Simulation summary

[LDA] monoclinic AgGaSSe in No. 12: V/N = 22 A^3/atom
[r2SCAN] tetragonal CdMg4SeTe4 in No. 139, at a pressure of 4 GPa: calculated lowest direct bandgap = 0.831 eV
[PBEsol] tetragonal Rb2Li2SSe in No. 99: V/N = 24 A^3/atom
[LDA] hexagonal aluminum monoselenide in No. 194: mean density of states in a window of roughly ±0.2 eV centred on EF = 0.418 states/eV per atom, mean carrier speed at the Fermi energy = 5.452 10⁵ m/s, E − E(R3m) = 323.3 meV per atom
[r2SCAN+SOC] triclinic Ba2SrGa3 in No. 2: heat of formation = -0.5 eV atom⁻¹
[HSE06] trigonal Zr6C in No. 162: V/N = 21 A^3/atom
[MACE-MPA-0 (machine-learned potential)] tetragonal MgNiO2 in No. 141, (001) in-plane biaxial strain of +1% (remark: not the ground state): total energy per atom referenced to zero strain = 1.625 meV per atom, avg. in-plane stress (+ = tension) = 2.660 GPa
[r2SCAN] triclinic LiAgPbSnS2Se2 in No. 1: mass density = 5.441 g/cc, average nearest-neighbor distance ⟨dNN⟩ = 2.519 angstrom, lattice parameter a = 6.419 angstrom, b lattice parameter = 6.445 angstrom, lattice constant c = 6.476 angstrom, avg. distance from Li to its 4 NNs = 2.538 angstrom
[LDA] trigonal In2GaN3 in No. 164, -1.5% [0001] uniaxial strain: total energy per atom referenced to zero strain = 3.109 meV per atom, uniaxial stress (tension positive) = -5.520 GPa
[WC] orthorhombic Co4Ni in No. 71, (100) in-plane biaxial strain of +2.4%: magnetic moment per atom = 1.5 μ_B/atom
[r2SCAN+D3(BJ)] monoclinic C2BiO3 in No. 12, under biaxial strain of -2.4% in the (100) plane, other dimensions fixed: calculated electronic band gap = 2.2 eV
[PET-OMat-S (machine-learned potential)] cubic MgRuIrGe in No. 216: vL (polycrystal) = 5.127 km/s, transverse acoustic velocity vT in polycrystalline form = 2.711 km/s, Debye temperature derived from elastic moduli = 372.1 K
[r2SCAN] orthorhombic Mg2CdPt3Zn2 in No. 71: V/N = 16 A^3/atom
[PBEsol] tetragonal Sc2NiAl in No. 123: frequency of the lowest Γ-point optical mode (negative values denote imaginary frequencies) = 119.1 cm⁻¹
[LDA+SOC] tetragonal CsNaMg2P2 in No. 99: V/N = 25 A^3/atom
[PBEsol+DMFT] Hf3MoAl2 in P-3m1: calculated electronic band gap = 0.0 eV
[PBEsol+D3(BJ)] monoclinic K2Na2SiCN4 in No. 8 (remark: doubtful: it includes the strain energy of another functional's geometry): K4SiCN4–Na4SiCN4 mixing energy (C2/m endmembers as reference) = 49.25 meV per atom
[r2SCAN] monoclinic CuCdGaS3 in No. 8, (001) in-plane biaxial strain of +1.5%: maximum first-shell bond length around gallium = 2.376 angstrom, strain perpendicular to the (001) plane = -1.666 %
[PET-OMat-S+D3(BJ) (machine-learned potential)] In2GaAlSb2As2 in P1: V/N = 28 A^3/atom
[HSE06] orthorhombic BaSrH2N2 in No. 38: calculated electronic band gap = 2.0 eV
[PBEsol] hexagonal RbAgTe in No. 194: bulk modulus B = 27 GPa
[r2SCAN+D3(BJ)] rhombohedral boron monoselenide in No. 166: heat of formation = -0.2 eV atom⁻¹
[PET-OMat-S (machine-learned potential)] Sc3Co2Ga in P4/mmm, -1.2% uniaxial strain along [001]: V/N = 16 A^3/atom
[MACE-MPA-0 (machine-learned potential)] tetragonal LaCoNiAs2 in No. 119, -2% [001] uniaxial strain (remark: without LO-TO splitting): highest-frequency Γ mode without LO–TO splitting = 231 cm⁻¹